{"compound": "InGaZnO4 in a low-density amorphous state at 4.75 g/cm³", "system": "In atom (bonded to 5 O; 3.74 Å from the defect) at an O vacancy holding one H (charge -1; as H on metal; the missing O was bonded to 2 In and 1 Ga; nearest metals Ga at 1.9 Å, In at 2.0 Å, In at 3.1 Å, Zn at 3.1 Å and In at 3.8 Å)", "method": "LAK on r²SCAN geometries", "remark": "such values missed their lab check, which had only other elements; a learned potential made the glass; it may ionize in a larger cell; metals trap two of the electrons, and in HSE06 such forms are almost never as stable as charge +1", "quadrupole coupling constant C_Q of ¹¹⁵In [MHz]": 119}